{"compound": "bare W(110) slab", "system": "surface W atom (bonded to 10 W, and to C of the adsorbate; level with the adsorbate-free surface's top heavy atom) beside intact adsorbed acetic acid, adsorbed at a surface density of 0.88 × 10¹⁴ per cm²", "method": "r2SCAN+rVV10", "remark": "at best metastable, as a reacted form is lower", "shortest W-W bond distance [Å]": 2.69, "longest W-W bond distance [Å]": 3.33, "W–C(ads) bond length [Å]": 2.20}
{"compound": "reaction LaCl₂(NCO)(g) → LaCl(NCO)(g) + Cl(g)", "method": "r2SCAN-D4//ωB97X-D3(BJ)", "remark": "not checked against measurements", "bond dissociation energy at 0 K [eV]": 5.28}
{"compound": "gaseous TaCl4(OtBu)", "system": "name: (tert-butoxo)tetrachlorotantalum", "method": "ωB97M-V//ωB97X-D3(BJ)", "energy change on structural relaxation of the cation after vertical ionization [eV]": -1.01, "change in anion energy upon geometry optimization from the neutral structure [eV]": -0.30}
{"compound": "the reaction Mo((CH3)3CN)* → Mo(CH3C(CH2)(CH3)N)* + H* on Mo/N-terminated β-Mo2N(001)", "method": "harmonic transition-state theory on rev-vdW-DF2", "remark": "this method missed its lab check on barriers; the program warned about an electronic state", "log10 k_fwd (s⁻¹) at 200 °C": 4.7, "log10 k_fwd (s⁻¹) at 300 °C": 6.0, "log10 k_fwd (s⁻¹) at 400 °C": 7.0}
{"compound": "diamond cubic Si", "space_group": "Fd-3m", "system": "B on Si's site next to Zn on Si's site, charge 0, spin 1/2, about Cs symmetry, nucleus: Zn with 3 Si at 2.34 to 2.42 Å, part of the defect, 2.42 Å from the atom with the most spin", "method": "DD-PBE0 on HSE06 geometries", "remark": "the ground state is unsure; probably depends on the cell's size; the isotropic part lacks core polarization", "⁶⁷Zn isotropic hyperfine interaction A_iso [MHz]": -15.4, "axial hyperfine parameter b(⁶⁷Zn) (where A∥ = a + 2b) [MHz]": 8.44}
{"compound": "amorphous multicomponent oxide with In, Ga and Zn cations in a mole ratio of 3:1:2", "system": "O atom (neighbours Zn at 1.98 Å (which has 5 O), In at 2.06 Å (5 O), In at 2.18 Å (5 O); 3.78 Å from the defect) at an O vacancy holding one H (charge -1; as H on metal; the missing O was bonded to 3 In; nearest metals In at 1.5 Å, In at 2.2 Å, Ga at 2.5 Å, In at 2.7 Å and In at 3.5 Å)", "method": "HSE06 ΔSCF on r2SCAN geometries", "remark": "not checked against measurements; a learned potential made the glass; it may ionize in a larger cell; metals trap two of the electrons, and in HSE06 such forms are almost never as stable as charge +1; includes a lasting rearrangement of the glass; without the cell's charged background, about 0.2 eV higher per unit of positive charge", "O 1s BE shift vs. mean O BE of the defect-free film [eV]": -0.93}
{"compound": "gaseous TaF", "system": "name: tantalum monofluoride", "method": "PBE0-D3(BJ)//ωB97X-D3(BJ)", "remark": "not checked against measurements; includes a large, rough spin-orbit shift", "vertical ionization energy [eV]": 7.51, "adiabatic ionization energy (AIE) [eV]": 7.45, "EA_v [eV]": 0.65, "AEA [eV]": 0.70, "vertical photodetachment energy of the anion [eV]": 0.83}
{"compound": "gas-phase dissociation WCl5(OiPr)⁺ → WCl4(OiPr)⁺ + Cl", "method": "ωB97M-V//ωB97X-D3(BJ)", "remark": "not checked against measurements; the ion is at best metastable", "D(0 K) [eV]": 0.58}
{"compound": "gas-phase dissociative electron attachment e⁻ + Zr(CH2SiMe3)Cl3 → Zr(CH2SiMe3)Cl2 + Cl⁻", "method": "r2SCAN-D4//ωB97X-D3(BJ)", "remark": "not checked against measurements", "0 K thermochemical limit for the reaction [eV]": 1.58}
{"compound": "BHN(C(CH₃)(NCH₃))(CH₃)/Ru(0001)", "method": "RPBE//rev-vdW-DF2", "remark": "the same calculation in rev-vdW-DF2 missed its lab check", "E_form using BH₃, NH₃, CH₄ and H₂ gases as references [eV]": 3.06}
{"compound": "an isolated pair of neutral Ne and Fe atoms", "system": "lowest electronic state found, positive if the Fe end is positive", "method": "scalar-relativistic r2SCAN", "μ(R = 1.6 Å) [D]": -2.87, "μ(R = 1.8 Å) [D]": -2.39, "μ(R = 2 Å) [D]": -1.95, "μ(R = 2.2 Å) [D]": -1.53, "μ(R = 2.4 Å) [D]": -1.16, "μ(R = 2.6 Å) [D]": -0.86}
{"compound": "an adlayer of TiCp on Si-terminated C49-TiSi2(021) (axes a < c < b)", "system": "1.36 nm² cell", "method": "r2SCAN+rVV10//rev-vdW-DF2", "remark": "not checked against measurements; lies above a mixture of thinner and denser layers in rev-vdW-DF2; may be too high, as it was run without spin", "mean formation energy per adsorbate at 3.7 per nm², against Ti(s), CH₄(g) and H₂(g) [eV]": 4.29}
{"compound": "a-InGaZnO₄ at a low density of 4.75 g/cm³", "system": "O atom (neighbours Zn at 1.92 Å (which has 4 O), In at 2.00 Å (4 O), In at 2.08 Å (5 O); 2.39 Å from the defect) at an O vacancy (charge +2; the missing O was bonded to 3 In; nearest metals In at 2.4 Å, In at 2.6 Å, In at 2.9 Å, Zn at 3.1 Å and In at 4.0 Å)", "method": "r2SCAN ΔSCF", "remark": "not checked against measurements; a learned potential made the glass; without the cell's charged background, about 0.2 eV higher per unit of positive charge", "O 1s BE shift vs. mean O BE of the defect-free film [eV]": 0.44}
{"compound": "gaseous RhBr(CO)3", "system": "name: bromotricarbonylrhodium", "method": "ωB97M-V//ωB97X-D3(BJ)", "Rh 4d contribution to the hole orbital after ionisation without geometry relaxation [%]": 82, "Rh 5s contribution to the hole orbital after ionisation without geometry relaxation [%]": 12, "root-mean-square (RMS) radius of the orbital from which the electron is removed in vertical ionization [Å]": 1.2}
{"compound": "*SiH₂N(C(CH₃)(NCH₃))(CH₃) dissociation to *SiHN(C(CH₃)(NCH₃))(CH₃) + *H on the Si termination of RhSi(011) (MnP-type cell with b < a < c)", "method": "rev-vdW-DF2", "remark": "not checked against measurements", "energy change of the surface reaction, each species adsorbed on its own [eV]": -0.17}
{"compound": "amorphous InGaO_x (In/Ga = 1/1)", "system": "In atom (bonded to 5 O; 3.36 Å from the defect) at interstitial H (charge -1; as a hydroxyl; nearest metals Ga at 2.5 Å, Ga at 2.5 Å, Ga at 2.5 Å, In at 2.5 Å and Ga at 3.1 Å)", "method": "r2SCAN", "remark": "such values missed their lab check, which had only other elements; a learned potential made the glass; metals trap two of the electrons, and in HSE06 such forms are almost never as stable as charge +1; includes a lasting rearrangement of the glass", "C_Q(¹¹⁵In) [MHz]": 156, "asymmetry ηQ of the quadrupole coupling tensor": 0.88}